{"compound": "aqueous-phase [Ni(H2PO4)(H2O)5]+", "system": "octahedral, triplet, ligand bound by 1 phosphoryl O, protonated at phosphoryl O ×2; ligand, in any protonation state: phosphate", "method": "ωB97M-V/SMD//B3LYP-D4 with no outer waters", "Wiberg bond order from Ni to the ligand's phosphoryl O": 0.19, "smallest Ni–O(water) Wiberg bond index (WBI)": 0.16, "largest Wiberg index between nickel and any aqua ligand": 0.17}
{"compound": "[Ni(HPO4)(H2O)5](aq)", "system": "octahedral, triplet, ligand bound by 1 phosphoryl O, protonated at phosphoryl O; ligand, in any protonation state: phosphate", "method": "ωB97M-V/SMD//B3LYP-D4 with no outer waters", "Wiberg bond order from Ni to the ligand's phosphoryl O": 0.21, "smallest Ni–O(water) Wiberg bond index (WBI)": 0.15, "largest Wiberg index between nickel and any aqua ligand": 0.17}